DFT results

[the learned potential PET-MAD (on structures that it relaxed and DFT didn't)] tetragonal ordered AgBr₀.₅Cl₀.₅ (P4/mmm, #123), ion: Ag, by: vacancy: MLIP energy barrier for silver migration via the vacancy mechanism = 0.18 eV, Em(V_Ag) for 3D percolation (MLIP) = 0.26 eV
[learned potential, on a structure that it relaxed and DFT didn't] monoclinic Nb₅Te₂S₂ (C2/m, #12), (101) surface: hydrogen adatom adsorption energy Ead predicted by an ML potential on its own relaxed structure = 0.02 eV, sulfur adatom adsorption energy Ead predicted by an ML potential on its own relaxed structure = -0.99 eV, E_ads(H) − E_ads(S) (MLIP relaxation and energies) = 1.02 eV
[r2SCAN, with faces that a learned potential relaxed and DFT didn't] cubic ZnO (F4̄3m, #216): E_form of a 5 nm particle from MLFF-relaxed slabs not re-relaxed in DFT = -1.499 eV/atom
[hybrid DFT (HSE06)] rhombohedral TlInF₆ (R3̄, #148): computed VBM–CBM gap = 4.8 eV
[r2SCAN+rVV10, against HSE06's band edges] tetragonal CsSrSb (P4/nmm, #129), point defect Hᵢ: donor level below the CBM = 1.06 eV, acceptor level of interstitial hydrogen above the valence-band maximum = 0.92 eV, depth of the deepest CTL from the closest band edge = 0.92 eV
[LDA] Pt on BO₂-terminated BaZrO₃ under −2% strain with Ti in the oxide surface region and Ir as the first metal layer: dead-layer equivalent oxide thickness = 0.454 Å of SiO₂, work of separation = 3.89 J/m2
[r2SCAN+rVV10] CaLa2Ir2 (Cmmm): highest magnetic moment on any atom = 0.04 μB, magnetization = 0.03 T, magnitude of the spin polarization at the Fermi level = 15 %, energy advantage of parallel spin alignment over the best alternative arrangement = 10 meV per magnetic atom
[r2SCAN+rVV10] orthorhombic ZrCl₄ (Pca2₁, #29): ρ = 2.85 g/cm3, energy relative to competing phases = -430 meV per atom, cohesive energy Ec = 4.41 eV/atom [observed: ZrCl4 (P2/c): cohesive energy = 4.28 eV per atom (heats of formation); ZrCl4 (monoclinic, P2/c): density = 2.803 g/cm³ (288 K)]
[DFT (r2SCAN)] cubic Ir₂TiSn (Fm3̄m, #225): highest magnetic moment on any atom = 0.70 μB, magnetization = 0.36 T, magnitude of the spin polarization at the Fermi level = 87 %, energy advantage of parallel spin alignment over the best alternative arrangement = 35.3 meV per magnetic atom
[DFT (r2SCAN)] orthorhombic KNiAs (Pnma, #62): volume per atom = 25 Å³/atom
[r2SCAN+rVV10] monoclinic BiCdO₂Cl (P2₁/m, #11): hole effective mass in the heaviest direction = 5.11 m0, VB1–VB2 splitting at the VBM = 0.53 eV, minimum interband spacing to the next-higher band over near-edge electron states = 0.81 eV, smallest energy separation to the next band among states near the valence band maximum = 0.21 eV
[DFT (r2SCAN)] trigonal ScBeCH (P3m1, #156): magnetic moment per atom = 0.0 Bohr magnetons per atom
[DFT (r2SCAN)] hexagonal CaZnSi (P6̄m2, #187): volume per atom = 21 Å³/atom
[PBEsol] HfO2: monoclinic HfO2 with 1 C, 1 N and 1 H added, and 1 O removed, structure 5b4c51: relative energy (starting structure = 0) = 0.44 eV
[DFT (r2SCAN)] hexagonal TiTc₄OsN₂ (P6̄m2, #187), (202̄1) surface: surface energy per unit area = 3.0 J/m2
[DFT (r2SCAN)] Hg4SF6 (Fd-3m): formation enthalpy = -1.4 eV/atom